Task: estimate the RPBE ΔSCF on r²SCAN+rVV10 geometries result for a surface Ti atom (bonded to 2 O and 3 N, and to O of the adsorbate; 1.1 Å below the adsorbate-free surface's top heavy atom; one of 3 alike) beside reacted OH (split into O (on Ti) and H2O (with OH from the slab, with no bond to the surface)) on TiN(111), with a full layer of O in the places of the next N, and H on one O in three (coverage 1.08 per nm²) (remark: its lab check passed, but had no case like this; an idealized termination; other products may be lower).
Answer: core-level Ti 2p3/2 binding-energy shift (relative to the substrate's own line) 0.57 eV